According to r2SCAN+rVV10, Pb2(C2O4)F2 (C2/m, no. 12) has a D_calc of 6.21 g cm⁻³ and a cohesive energy (E_coh) of 5.16 eV atom⁻¹.
According to r2SCAN, NiAlSi (F-43m) has a cell volume per atom of 13.7 Å³ per atom.